formula & symmetry & case & theory & remark & result \\
\hline
CuPt-ordered GaP$_{0.5}$As$_{0.5}$ & - & -1.5% biaxial strain in the (11-20) plane & GFN1-xTB (tight binding) & - & E$_{strain}$ 4.181 meV per atom; mean in-plane stress σ$_{∥}$ (positive = tensile) -1.954 GPa \\
orthorhombic MgAl$_{3}$B$_{8}$ & Pmmm & +2.4% biaxial strain in the (001) plane & PET-MAD-S 1.6 (machine-learned potential) & - & E$_{strain}$ 12.61 meV per atom; mean in-plane stress σ$_{∥}$ (positive = tensile) 9.507 GPa \\
monoclinic Sb$_{6}$SeTe$_{8}$ & Cm & +3.6% shear strain between [010] and [001] & PBE+D3(BJ) & - & E$_{strain}$ 5.317 meV per atom; shear stress τ 1.490 GPa \\
rhombohedral copper indium oxide & R3m & +1.5% uniaxial strain along [11-20] & r2SCAN & - & E$_{strain}$ -4.842 meV per atom; tension-positive uniaxial stress -3.017 GPa \\
cubic Ba$_{2}$SrIrO$_{6}$ & Fm$\bar{3}$m & -3% uniaxial strain along [001], other dimensions held & PET-OMat-S (machine-learned potential) & not the ground state & E$_{strain}$ 10.89 meV per atom; tension-positive uniaxial stress -7.567 GPa \\
aluminum arsenide & - & -0.75% biaxial strain in the (001) plane & PBE & - & E$_{strain}$ 0.929 meV per atom; mean in-plane stress σ$_{∥}$ (positive = tensile) -0.820 GPa \\
orthorhombic CdHg$_{2}$Te$_{3}$ & Imm2 & -2% biaxial strain in the (010) plane & Stillinger-Weber (force field) & - & E$_{strain}$ 5.830 meV per atom; mean in-plane stress σ$_{∥}$ (positive = tensile) -1.387 GPa \\
trigonal NbVN$_{2}$ & P3m1 & +1% biaxial strain in the (0001) plane, other dimensions held & PET-OMAD-S (machine-learned potential) & - & E$_{strain}$ 4.036 meV per atom; mean in-plane stress σ$_{∥}$ (positive = tensile) 6.606 GPa \\
rhombohedral ordered Zn$_{0.5}$Hg$_{0.5}$S$_{0.5}$Se$_{0.5}$ & R3m & -1% uniaxial strain along [11-20] & Stillinger-Weber (force field) & - & E$_{strain}$ 0.586 meV per atom; tension-positive uniaxial stress -0.810 GPa \\
orthorhombic Al$_{2}$SnO$_{5}$ & Cmcm & -0.8% biaxial strain in the (001) plane & rigid-ion Morse (force field) & - & E$_{strain}$ 1.547 meV per atom; mean in-plane stress σ$_{∥}$ (positive = tensile) -2.891 GPa \\
GeSe & - & sheet, +0.5% biaxial strain in its plane & PET-OMat-S (machine-learned potential) & - & E$_{strain}$ 0.377 meV per atom; mean in-plane 2D stress (positive = tensile) 0.204 N/m \\
orthorhombic ordered In$_{0.5}$Ga$_{0.5}$P$_{0.75}$Sb$_{0.25}$ & Amm2 & -2.4% uniaxial strain along [100], other dimensions held & PBE+D4 & - & E$_{strain}$ 5.560 meV per atom; tension-positive uniaxial stress -2.965 GPa \\
Li2CdSiO4 & C2221 & +1.5% uniaxial strain along [001], other dimensions held & MACE-MPA-0 (machine-learned potential) & - & E$_{strain}$ 1.088 meV per atom; tension-positive uniaxial stress 1.872 GPa \\
SnGeSeS3 & P1 & -0.5% uniaxial strain along [001] & SevenNet-0 (machine-learned potential) & - & E$_{strain}$ 0.043 meV per atom; tension-positive uniaxial stress -0.094 GPa \\
orthorhombic AlTaS$_{4}$ & Cmmm & +2% uniaxial strain along [100], other dimensions held & MACE-MPA-0 (machine-learned potential) & - & E$_{strain}$ 5.122 meV per atom; tension-positive uniaxial stress 3.896 GPa \\
zinc selenide & - & +2% biaxial strain in the (111) plane, other dimensions held & PBEsol+D3(BJ) & - & E$_{strain}$ 9.439 meV per atom; mean in-plane stress σ$_{∥}$ (positive = tensile) 3.212 GPa \\
TiGeO4 & P21/c & -4.5% uniaxial strain along [100], other dimensions held & rev-vdW-DF2 & - & E$_{strain}$ 22.62 meV per atom; tension-positive uniaxial stress -15.54 GPa \\
cobalt(II) bromide & - & two-dimensional (2D) nanosheet, +1.6% uniaxial strain along a shortest lattice vector & PET-OMat-S (machine-learned potential) & - & E$_{strain}$ 1.037 meV per atom; uniaxial membrane stress (negative in compression) 0.497 N/m \\
tetragonal ordered Sr$_{0.5}$Ca$_{0.5}$TiO$_{3}$ & I$\bar{4}$2m & -1.2% biaxial strain in the (001) plane & r2SCAN+D3(BJ)-ATM & - & E$_{strain}$ 3.492 meV per atom; mean in-plane stress σ$_{∥}$ (positive = tensile) -4.128 GPa \\
monoclinic ordered NbAs$_{0.5}$P$_{0.5}$ & Cm & +1.6% uniaxial strain along [100] & PET-OMAD-S (machine-learned potential) & - & E$_{strain}$ 2.094 meV per atom; tension-positive uniaxial stress 2.497 GPa \\
rhombohedral ordered PbS$_{0.6}$Te$_{0.4}$ & R$\bar{3}$m & -1.6% biaxial strain in the (0001) plane & PBEsol & - & E$_{strain}$ 3.530 meV per atom; mean in-plane stress σ$_{∥}$ (positive = tensile) -1.228 GPa \\
tetragonal Na$_{6}$AsPSe$_{8}$ & P$\bar{4}$ & -0.75% biaxial strain in the (001) plane & MACE-MPA-0 (machine-learned potential) & doubtful & E$_{strain}$ 0.342 meV per atom; mean in-plane stress σ$_{∥}$ (positive = tensile) -0.282 GPa \\
indium phosphide & - & -1.2% biaxial strain in the (110) plane & LDA & - & E$_{strain}$ 3.046 meV per atom; mean in-plane stress σ$_{∥}$ (positive = tensile) -1.653 GPa \\
ordered W$_{0.75}$Mo$_{0.25}$S$_{2}$ & - & two-dimensional (2D) nanosheet, +2% uniaxial strain in its plane, at right angles to a shortest lattice vector, other dimensions held & PBEsol & - & E$_{strain}$ 4.872 meV per atom; uniaxial membrane stress (negative in compression) 2.829 N/m \\